Q: What does r2SCAN meta-GGA give for Y3Pd2Au [P21/m]?
A: The bare intraband plasma frequency ħω_p is 3.00 eV, the smallest principal Drude plasma energy ħω_p is 2.48 eV, the position of the lowest plasmon resonance is 11.78 eV, the −ε′/ε″ (633 nm) is 0.33, the α_s (opaque sample) is 41 % and the T_lum (film thickness 10 nm) is 36 %.

Task: estimate the r2SCAN meta-GGA result for La2Pd7Al12 [P-6, hexagonal].
Answer: bare intraband plasma frequency ħω_p 3.26 eV, smallest principal Drude plasma energy ħω_p 1.94 eV, position of the lowest plasmon resonance 15.01 eV, −ε′/ε″ (633 nm) 0.01, α_s (opaque sample) 42 % and T_lum (film thickness 10 nm) 25 %

Task: estimate the r²SCAN+rVV10 result for BaAu4As2 [C2/m, monoclinic].
Answer: bare intraband plasma frequency ħω_p 2.61 eV, smallest principal Drude plasma energy ħω_p 1.41 eV, position of the lowest plasmon resonance 11.56 eV, α_s (opaque sample) 51 %, T_lum (film thickness 10 nm) 27 % and energy width ΔE of the hyperbolic window 0.00 eV

Task: estimate the r2SCAN meta-GGA result for Ca2Au3In4Ge2 [Cmmm, orthorhombic].
Answer: bare intraband plasma frequency ħω_p 5.19 eV, smallest principal Drude plasma energy ħω_p 3.85 eV, position of the lowest plasmon resonance 11.11 eV, −ε′/ε″ (633 nm) 0.19, α_s (opaque sample) 36 % and T_lum (film thickness 10 nm) 23 %

Q: What does r2SCAN meta-GGA give for LaSc5Ir4 [P4/mmm, tetragonal]?
A: The bare intraband plasma frequency ħω_p is 3.03 eV, the smallest principal Drude plasma energy ħω_p is 1.44 eV, the position of the lowest plasmon resonance is 12.40 eV, the −ε′/ε″ (633 nm) is 0.49, the α_s (opaque sample) is 38 % and the T_lum (film thickness 10 nm) is 32 %.

Q: What does r2SCAN meta-GGA give for Sr2Rh4PdSn3 [P-4m2, tetragonal]?
A: The bare intraband plasma frequency ħω_p is 2.50 eV, the smallest principal Drude plasma energy ħω_p is 1.77 eV, the position of the lowest plasmon resonance is 12.37 eV, the −ε′/ε″ (633 nm) is 0.17, the α_s (opaque sample) is 42 % and the T_lum (film thickness 10 nm) is 30 %.

Task: estimate the r²SCAN+rVV10 result for Y2InAs [Cmcm].
Answer: bare intraband plasma frequency ħω_p 2.91 eV, smallest principal Drude plasma energy ħω_p 1.54 eV, position of the lowest plasmon resonance 13.50 eV, α_s (opaque sample) 58 %, T_lum (film thickness 10 nm) 38 % and energy width ΔE of the hyperbolic window 0.53 eV

Task: estimate the r²SCAN+rVV10 result for BaGaSbF [P4/nmm].
Answer: bare intraband plasma frequency ħω_p 4.39 eV, smallest principal Drude plasma energy ħω_p 1.12 eV, position of the lowest plasmon resonance 1.36 eV, interband transition threshold 1.39 eV, photon-energy span of the clear window above the plasmon 0.03 eV and α_s (opaque sample) 58 %

Q: What does r2SCAN meta-GGA give for Ti3RhC2 [P63/mmc, hexagonal]?
A: The bare intraband plasma frequency ħω_p is 3.80 eV, the smallest principal Drude plasma energy ħω_p is 2.54 eV, the position of the lowest plasmon resonance is 11.66 eV, the −ε′/ε″ (633 nm) is 0.05, the α_s (opaque sample) is 43 % and the T_lum (film thickness 10 nm) is 24 %.

Q: What does r2SCAN meta-GGA give for CaYZnGa [F-43m]?
A: The bare intraband plasma frequency ħω_p is 4.20 eV, the position of the lowest plasmon resonance is 12.65 eV, the α_s (opaque sample) is 40 %, the T_lum (film thickness 10 nm) is 19 % and the mean imaginary dielectric constant ε₂ due to interband transitions at wavelengths of 800 to 2500 nm is 34.

Task: estimate the r2SCAN meta-GGA result for LaMgAl4 [P6/mmm].
Answer: bare intraband plasma frequency ħω_p 4.49 eV, smallest principal Drude plasma energy ħω_p 2.54 eV, position of the lowest plasmon resonance 13.38 eV, −ε′/ε″ (633 nm) 0.44, α_s (opaque sample) 31 % and T_lum (film thickness 10 nm) 19 %

Q: What does r2SCAN meta-GGA give for YAl2 [Fd-3m, cubic]?
A: The bare intraband plasma frequency ħω_p is 3.74 eV, the position of the lowest plasmon resonance is 14.54 eV, the α_s (opaque sample) is 41 %, the T_lum (film thickness 10 nm) is 14 % and the mean imaginary dielectric constant ε₂ due to interband transitions at wavelengths of 800 to 2500 nm is 30.